Within v2-sregTM, Hf substituting for Sc in ScRuGa5 [P4/mmm] (1 in 4) is found to have a mean density of states in a window of roughly ±0.4 eV centred on E_F of 0.361 states/eV per atom.